1. film of scheelite ZrGeO4 (001) on cubic BaS (100): r2SCAN+rVV10 with HSE06 band edges valence band discontinuity ΔEv (positive if higher in ZrGeO4) -2.49 eV, conduction band discontinuity ΔEc (positive if higher in ZrGeO4) 0.268 eV
2. film of t-HfO2 (100) on InSe (0001) (P-6m2), lattice match 2: r2SCAN+rVV10 with HSE06 band edges valence band discontinuity ΔEv (positive if higher in HfO2) -1.17 eV, conduction band discontinuity ΔEc (positive if higher in HfO2) 4.03 eV
3. film of cubic BaO (100) on tetragonal InGaP2 (001) [zincblende (100)], lattice match 2: r2SCAN+rVV10 with HSE06 band edges valence band discontinuity ΔEv (positive if higher in BaO) -1.86 eV, conduction band discontinuity ΔEc (positive if higher in BaO) -0.412 eV
4. film of monoclinic ZrSe3 (001) on rhombohedral LiTaO3 (11-20): r2SCAN+rVV10 with HSE06 band edges valence band discontinuity ΔEv (positive if higher in ZrSe3) 2.50 eV, conduction band discontinuity ΔEc (positive if higher in ZrSe3) -1.80 eV
5. film of tetragonal CdGeAs2 (110) on cubic InP (110): r2SCAN+rVV10 with HSE06 band edges valence band discontinuity ΔEv (positive if higher in CdGeAs2) 0.486 eV, conduction band discontinuity ΔEc (positive if higher in CdGeAs2) -0.442 eV
6. film of tetragonal Si3Ge (210) [diamond structure (310)] on orthorhombic LaInO3 (100): r2SCAN+rVV10 with HSE06 band edges valence band discontinuity ΔEv (positive if higher in Si3Ge) 2.64 eV, conduction band discontinuity ΔEc (positive if higher in Si3Ge) -0.888 eV
7. film of cubic SrTiO3 (100) on tetragonal LaCuOS (102): r2SCAN+rVV10 with HSE06 band edges valence band discontinuity ΔEv (positive if higher in SrTiO3) -1.91 eV, conduction band discontinuity ΔEc (positive if higher in SrTiO3) -1.43 eV
8. film of orthorhombic Ag2SO4 (111) on zircon-type ZrSiO4 (110): r2SCAN+rVV10 with HSE06 band edges valence band discontinuity ΔEv (positive if higher in Ag2SO4) 1.18 eV, conduction band discontinuity ΔEc (positive if higher in Ag2SO4) -2.15 eV
9. film of ε-GaSe (0001) on cubic SrTiO3 (100): r2SCAN+rVV10 with HSE06 band edges valence band discontinuity ΔEv (positive if higher in GaSe) 1.55 eV, conduction band discontinuity ΔEc (positive if higher in GaSe) -0.00469 eV
10. film of trigonal HfS2 (0001) on tetragonal SnO2 (100), lattice match 2: r2SCAN+rVV10 with HSE06 band edges valence band discontinuity ΔEv (positive if higher in HfS2) 2.06 eV, conduction band discontinuity ΔEc (positive if higher in HfS2) 1.05 eV
11. I-42d CuAlSe2(103) on I-42d CuInSe2(103): r2SCAN+rVV10 with HSE06 band edges valence band discontinuity ΔEv (positive if higher in CuAlSe2) -0.289 eV, conduction band discontinuity ΔEc (positive if higher in CuAlSe2) 1.28 eV
12. film of tetragonal InGaP2 (100) [zincblende (110)] on monoclinic AlGa3N4 (010) [wurtzite (11-20)]: r2SCAN+rVV10 with HSE06 band edges valence band discontinuity ΔEv (positive if higher in InGaP2) 1.38 eV, conduction band discontinuity ΔEc (positive if higher in InGaP2) -0.573 eV
13. film of trigonal CaZn2P2 (0001) on NaCl-type KI (100): r2SCAN+rVV10 with HSE06 band edges valence band discontinuity ΔEv (positive if higher in CaZn2P2) 1.95 eV, conduction band discontinuity ΔEc (positive if higher in CaZn2P2) -1.27 eV
14. F-43m SiGe(110) on P-3m1 MgI2(01-11): r2SCAN+rVV10 with HSE06 band edges valence band discontinuity ΔEv (positive if higher in SiGe) 1.60 eV, conduction band discontinuity ΔEc (positive if higher in SiGe) -1.53 eV
15. film of NaCl-type KI (110) on cubic In2O3 (110): r2SCAN+rVV10 with HSE06 band edges valence band discontinuity ΔEv (positive if higher in KI) 0.567 eV, conduction band discontinuity ΔEc (positive if higher in KI) 2.68 eV
16. film of tetragonal AgInSe2 (110) on cubic BaSnO3 (110): r2SCAN+rVV10 with HSE06 band edges valence band discontinuity ΔEv (positive if higher in AgInSe2) 2.32 eV, conduction band discontinuity ΔEc (positive if higher in AgInSe2) 0.613 eV
17. film of rhombohedral InSe (0001) on cubic GeTe (111): r2SCAN+rVV10 with HSE06 band edges valence band discontinuity ΔEv (positive if higher in InSe) -1.18 eV, conduction band discontinuity ΔEc (positive if higher in InSe) -0.334 eV
18. film of orthorhombic La3TaO7 (110) on rhombohedral NaLuS2 (0001): r2SCAN+rVV10 with HSE06 band edges valence band discontinuity ΔEv (positive if higher in La3TaO7) -0.321 eV, conduction band discontinuity ΔEc (positive if higher in La3TaO7) 1.36 eV
19. I41/amd ZrSiO4(100) on F-43m BAs(111)B: r2SCAN+rVV10 with HSE06 band edges valence band discontinuity ΔEv (positive if higher in ZrSiO4) -4.94 eV, conduction band discontinuity ΔEc (positive if higher in ZrSiO4) -0.207 eV
20. film of trigonal Pr2O2Se (01-11) on monoclinic BiVO4 (110), lattice match 2: r2SCAN+rVV10 with HSE06 band edges (remark: 4f levels left out) valence band discontinuity ΔEv (positive if higher in Pr2O2Se) 1.83 eV, conduction band discontinuity ΔEc (positive if higher in Pr2O2Se) 1.70 eV
21. film of cubic TiNiSn (110) on tetragonal CuGaS2 (110): r2SCAN+rVV10 with HSE06 band edges valence band discontinuity ΔEv (positive if higher in TiNiSn) 0.489 eV, conduction band discontinuity ΔEc (positive if higher in TiNiSn) -1.10 eV
22. film of cubic BP (110) on TiO2 (110) (P42/mnm): r2SCAN+rVV10 with HSE06 band edges valence band discontinuity ΔEv (positive if higher in BP) 1.98 eV, conduction band discontinuity ΔEc (positive if higher in BP) 0.553 eV
23. film of cubic RbF (100) on cubic ScN (100): r2SCAN+rVV10 with HSE06 band edges valence band discontinuity ΔEv (positive if higher in RbF) -5.61 eV, conduction band discontinuity ΔEc (positive if higher in RbF) 1.21 eV
24. film of zinc-blende BN (110) on orthorhombic Ge2ON2 (110): r2SCAN+rVV10 with HSE06 band edges valence band discontinuity ΔEv (positive if higher in BN) 0.0720 eV, conduction band discontinuity ΔEc (positive if higher in BN) 1.41 eV
25. film of rhombohedral NaInSe2 (10-14) on tetragonal InGaAs2 (100) [zincblende (110)]: r2SCAN+rVV10 with HSE06 band edges valence band discontinuity ΔEv (positive if higher in NaInSe2) -1.49 eV, conduction band discontinuity ΔEc (positive if higher in NaInSe2) -0.270 eV
26. film of orthorhombic Si2N2O (110) on tetragonal Ba4Sb2O (101): r2SCAN+rVV10 with HSE06 band edges valence band discontinuity ΔEv (positive if higher in Si2N2O) -3.01 eV, conduction band discontinuity ΔEc (positive if higher in Si2N2O) 2.69 eV
27. film of cubic InSb (110) on cubic SrSe (100): r2SCAN+rVV10 with HSE06 band edges valence band discontinuity ΔEv (positive if higher in InSb) 1.43 eV, conduction band discontinuity ΔEc (positive if higher in InSb) -1.42 eV
28. film of InSe (0001) (P-6m2) on monoclinic SrAl4O7 (110), lattice match 2: r2SCAN+rVV10 with HSE06 band edges valence band discontinuity ΔEv (positive if higher in InSe) 0.904 eV, conduction band discontinuity ΔEc (positive if higher in InSe) -3.59 eV
29. film of orthorhombic MgB7 (001) on trigonal Mg3Nb6O11 (0001): r2SCAN+rVV10 with HSE06 band edges valence band discontinuity ΔEv (positive if higher in MgB7) -0.749 eV, conduction band discontinuity ΔEc (positive if higher in MgB7) 0.222 eV
30. film of cubic SrS (100) on rhombohedral RbLaO2 (10-14): r2SCAN+rVV10 with HSE06 band edges valence band discontinuity ΔEv (positive if higher in SrS) 0.146 eV, conduction band discontinuity ΔEc (positive if higher in SrS) -1.18 eV
31. film of monoclinic BaTi2O5 (001) on monoclinic Bi2Se3O10 (110): r2SCAN+rVV10 with HSE06 band edges valence band discontinuity ΔEv (positive if higher in BaTi2O5) 1.56 eV, conduction band discontinuity ΔEc (positive if higher in BaTi2O5) 0.434 eV
32. film of orthorhombic Bi2SiO5 (100) on orthorhombic Ge2ON2 (110): r2SCAN+rVV10 with HSE06 band edges valence band discontinuity ΔEv (positive if higher in Bi2SiO5) 0.147 eV, conduction band discontinuity ΔEc (positive if higher in Bi2SiO5) -0.574 eV